DFT results

Within rigid-ion Morse (force field), ScZnAlO4 (R3m) ((0001)-plane biaxial strain: -1%) is found to have a volume of 10.6 Å³ per atom.